silicon diselenide (Ibam), Cl-on-Se substitution, 4.17% Cl substitution | PBE+D3(BJ) (remark: doubtful: the cell may not be fully relaxed) | a 5.741 Å | b-axis lattice constant 9.583 Å | c lattice constant 5.822 Å | average distance from the dopant site to its 2 nearest neighbors 2.335 Å | atomic volume change ΔΩ/Ω0 -1.010 %